Calculated properties

Task: estimate the HSEsol+SOC result for the rubidium potassium gold arsenide RbKAuAs [Ama2].
Answer: V/N 30.3 Å^3/atom